near-interface V_Si in the Si(001)/SiO<sub>2</sub> system, interface model 3, 3.4 Å into the Si from interface 1, at a site bonded to 4 Si by TASK (remark: one site in one model; a nearby site is lower; a lower state of another sort isn't counted; includes a wider rearrangement of the stack; the same calculation in HSE06 missed its lab check) → (0/-1) charge transition level above the Si VBM 0.70 eV
Si monovacancy near the interface between HfSiO<sub>4</sub> and Si(001), on the Si side, 8.6 Å from interface 1 (HfSiO<sub>4</sub> on the top (001) face of Si), site with 4 Si nearest neighbors by DFT-r2SCAN (remark: one site in one model; the same calculation in HSE06 missed its lab check) → (+1/0) charge transition level above the Si VBM 0.05 eV
normal Si–Si bond carrying 2 additional H atoms close to the interface of Si<sub>4</sub>O<sub>5</sub>N<sub>2</sub> on Si(001), in the amorphous Si<sub>4</sub>O<sub>5</sub>N<sub>2</sub>, 0.1 Å away from interface 2 by DFT-r2SCAN (remark: one site in one model; one charge is only metastable; the passivant doesn't stay bonded at the defect; the defect moves or rebonds away from this site; the same calculation in HSE06 missed its lab check) → (+2/0) charge transition level above the Si VBM -0.46 eV